{"formula": "HfSiO4", "sg": "I4_1/amd", "case": "fluorine on the oxygen site next to a silicon antisite on the hafnium site, charge 0, spin 1/2, about C1 symmetry, nucleus: Si with 3 O at 1.70 to 1.75 Å, part of the defect and with the most spin", "xc": "HSE06", "remark": "the isotropic part lacks core polarization", "isotropic part of the ²⁹Si hyperfine tensor [MHz]": -2367, "axial component b of the ²⁹Si hyperfine tensor (A∥ = a + 2b) [MHz]": -54.3}
{"formula": "diamond cubic Si", "sg": "Fd-3m", "case": "gold at a substitutional site next to iron in an interstitial position, charge 0, spin 3/2, about Cs symmetry, nucleus: Si with 4 Si at 2.34 to 2.35 Å, 4.74 Å from the atom with the most spin, mean of 2 alike", "xc": "DD-PBE0 on HSE06 geometries", "remark": "the isotropic part lacks core polarization", "isotropic part of the ²⁹Si hyperfine tensor [MHz]": -6.03, "axial component b of the ²⁹Si hyperfine tensor (A∥ = a + 2b) [MHz]": -1.27}
{"formula": "4H-SiC", "case": "carbon antisite on the silicon site next to vanadium on the silicon site, 4H polytype, charge 0, spin 1/2, on the quasi-cubic site of Si and the quasi-cubic site of Si, about C1 symmetry, nucleus: Si with 4 C at 1.86 to 1.89 Å, 3.13 Å from the atom with the most spin", "xc": "HSE06", "remark": "rough, as it's sensitive to the k-mesh; the isotropic part lacks core polarization", "isotropic part of the ²⁹Si hyperfine tensor [MHz]": -20.2, "axial component b of the ²⁹Si hyperfine tensor (A∥ = a + 2b) [MHz]": -1.02}
{"formula": "zinc-blende SiGe", "sg": "F-43m", "case": "interstitial Zn, an ordered alloy, charge +1, spin 1/2, about Td symmetry, nucleus: Si with 4 Ge at 2.40 Å, 9.91 Å from the atom with the most spin, mean of 12 alike", "xc": "DD-PBE0 on HSE06 geometries", "remark": "the isotropic part lacks core polarization", "isotropic part of the ²⁹Si hyperfine tensor [MHz]": -3.38, "axial component b of the ²⁹Si hyperfine tensor (A∥ = a + 2b) [MHz]": -0.40}